Calculated properties

According to PBEsol, a neutral native oxygen interstitial (O_i) in NaGaGeO4 [I-4] (35-site supercell, all Δμ = 0 relative to the elemental phases) has an energy of formation of 1.4 eV.